Calculations on a neutral scandium vacancy ($\mathrm{V_{Sc}}$) (3-fold site) in Sc$_{4}$N$_{2}$Se$_{3}$ (C2/m, no. 12) (simulation box of 27 atoms) with MS-PBEl yield a net magnetic moment of the simulation cell (spin only) of 3.002 μB and a largest on-site spin moment of 0.504 μB.
With r2SCAN+rVV10, we obtain for a cesium dopant on a barium site ($\mathrm{Cs_{Ba}}$) (6-fold site) in Ba$_{3}$MoO$_{6}$ (P2$_{1}$/c, no. 14) (on 1 of 12 sublattice sites) a net magnetic moment of the simulation cell (spin only) of 1 μB and a largest on-site spin moment of 0.386 μB.
With r2SCAN, we obtain for a neutral uranium vacancy ($\mathrm{V_{U}}$) in UMnO$_{4}$ (Imma, no. 74) (simulation box of 24 atoms) a net magnetic moment of the simulation cell (spin only) of 14 μB and a largest on-site spin moment of 3.647 μB.
With rVV10, we obtain for Rh substituting for Si in orthorhombic SiS2 (Ibam) (25% Rh) a net magnetic moment of the simulation cell (spin only) of 1 μB and a largest on-site spin moment of 0.403 μB.
Calculations on a neutral C interstitial in Sr3LaFe4O12 (Im-3m) (40-atom cell) with PBEsol (remark: doubtful) yield a net magnetic moment of the simulation cell (spin only) of 24.38 μB.
With HSE06, we obtain for a neutral indium vacancy ($\mathrm{V_{In}}$) (site 3 of 5) in In$_{5}$GaP$_{5}$As (Pmm2, no. 25) (simulation box of 24 atoms) (remark: doubtful) a net magnetic moment of the simulation cell (spin only) of 0.250 μB and a largest on-site spin moment of 0.032 μB.
With PBEsol, we obtain for a neutral Na-on-Hf antisite in NaBiHf2O6 (C2/m) (30-atom cell) (remark: doubtful) a net magnetic moment of the simulation cell (spin only) of 0.333 μB and a largest on-site spin moment of 0.043 μB.
With LAK, we obtain for Pb substituting for In in InF3 (R-3c) (under -1.5% of biaxial strain in the (0001) plane, 1 in 8) a net magnetic moment of the simulation cell (spin only) of 1 μB and a largest on-site spin moment of 0.364 μB.
Calculations on Rh substituting for Pd in LaPd2F8 (C2/m) (1 in 6) with HSE06 yield a net magnetic moment of the simulation cell (spin only) of 0.000 μB and a largest on-site spin moment of 0.427 μB.
With r2SCAN, we obtain for Li substituting for Si in Ba3SiO5 (I4/mcm) (1 in 4) a net magnetic moment of the simulation cell (spin only) of 3 μB and a largest on-site spin moment of 0.459 μB.
With r2SCAN, we obtain for an iron dopant on a tin site ($\mathrm{Fe_{Sn}}$) in Ba$_{3}$Sn$_{2}$O$_{7}$ (I4/mmm, no. 139) (on 1 of 4 sublattice sites) a net magnetic moment of the simulation cell (spin only) of 4 μB and a largest on-site spin moment of 3.295 μB.
Calculations on a neutral nitrogen vacancy ($\mathrm{V_{N}}$) (site 3 of 3) in K$_{2}$FeCuC$_{6}$N$_{6}$ (P$\bar{1}$, no. 2) (simulation box of 32 atoms) with LDA yield a net magnetic moment of the simulation cell (spin only) of 1 μB and a largest on-site spin moment of 0.435 μB.
Calculations on a bismuth dopant on a selenium site ($\mathrm{Bi_{Se}}$) (site 3 of 4) in In$_{8}$Te$_{3}$Se$_{4}$S (P3m1, no. 156) (on 1 of 12 sublattice sites) with rVV10 (remark: doubtful) yield a net magnetic moment of the simulation cell (spin only) of 0.387 μB and a largest on-site spin moment of 0.046 μB.
Calculations on a neutral aluminum vacancy ($\mathrm{V_{Al}}$) (next to 4 P) in Al$_{5}$NP$_{4}$ (I$\bar{4}$, no. 82) (simulation box of 30 atoms) with r2SCAN yield a net magnetic moment of the simulation cell (spin only) of 3 μB and a largest on-site spin moment of 0.286 μB.
Calculations on a neutral aluminum vacancy ($\mathrm{V_{Al}}$) in Mn$_{2}$FeAl (F$\bar{4}$3m, no. 216) (simulation box of 32 atoms) with PBEsol (remark: doubtful: a reported test of magnetic order or of stability may not show what is said of it) yield a net magnetic moment of the simulation cell (spin only) of 24.61 μB and a largest on-site spin moment of 2.188 μB.
Calculations on a rubidium dopant on a barium site ($\mathrm{Rb_{Ba}}$) in Ba$_{3}$W$_{2}$O$_{9}$ (R$\bar{3}$c, no. 167) (on 1 of 6 sublattice sites) with TASK yield a net magnetic moment of the simulation cell (spin only) of 0.995 μB and a largest on-site spin moment of 0.661 μB.
With r2SCAN, we obtain for an antimony dopant on a selenium site ($\mathrm{Sb_{Se}}$) (site 7 of 8) in HfZrSn$_{2}$Se$_{8}$ (P3m1, no. 156) (on 1 of 32 sublattice sites) (remark: doubtful: the moment doesn't fit the electron count, so bands are partly filled on this k-mesh) a net magnetic moment of the simulation cell (spin only) of 0.750 μB and a largest on-site spin moment of 0.237 μB.
With HSE06, we obtain for a phosphorus dopant on a silicon site ($\mathrm{P_{Si}}$) (site 1 of 2) in CsSiTe$_{3}$ (Cc, no. 9) (on 1 of 8 sublattice sites) (remark: doubtful) a net magnetic moment of the simulation cell (spin only) of 0.000 μB and a largest on-site spin moment of 0.000 μB.
With SCAN+rVV10, we obtain for Mg substituting for Sc (site 2 of 2) in ScAl2N3 (Cm) (1 in 6) a net magnetic moment of the simulation cell (spin only) of 1 μB and a largest on-site spin moment of 0.225 μB.
Calculations on a neutral zinc vacancy ($\mathrm{V_{Zn}}$) (site 6 of 7) in Zn$_{7}$S$_{2}$Se$_{5}$ (Cm, no. 8) (simulation box of 42 atoms) with r2SCAN (remark: doubtful: the moment doesn't fit the electron count, so bands are partly filled on this k-mesh) yield a net magnetic moment of the simulation cell (spin only) of 0.868 μB and a largest on-site spin moment of 0.126 μB.
Calculations on a palladium dopant on a boron site ($\mathrm{Pd_{B}}$) in BN (F$\bar{4}$3m, no. 216) (on 1 of 27 sublattice sites) with PBEsol (remark: doubtful: the moment doesn't fit the electron count, so bands are partly filled on this k-mesh) yield a net magnetic moment of the simulation cell (spin only) of 1.281 μB and a largest on-site spin moment of 0.371 μB.
With OFR2, we obtain for a hydrogen dopant on an oxygen site ($\mathrm{H_{O}}$) (site 3 of 4) in CaAl$_{2}$O$_{4}$ (P2$_{1}$/m, no. 11) (on 1 of 16 sublattice sites) a net magnetic moment of the simulation cell (spin only) of 1 μB and a largest on-site spin moment of 0.089 μB.
Calculations on a chromium dopant on a silver site ($\mathrm{Cr_{Ag}}$) in AgAlO$_{2}$ (P6$_{3}$/mmc, no. 194) (on 1 of 8 sublattice sites) with HSE06 yield a net magnetic moment of the simulation cell (spin only) of 5 μB and a largest on-site spin moment of 3.515 μB.
With LDA, we obtain for Zn substituting for Tl (site 2 of 2) in LaScTl2Se4 (P2/m) (1 in 8) (remark: doubtful) a net magnetic moment of the simulation cell (spin only) of 0.000 μB and a largest on-site spin moment of 0.000 μB.